Ba3CdTa2O9 (barium cadmium tantalum oxide) [P-3m1, No. 164] by r²SCAN => density 7.84 g/cm^3, energy relative to competing phases -49 meV atom⁻¹, atomisation energy per atom 6.31 eV per atom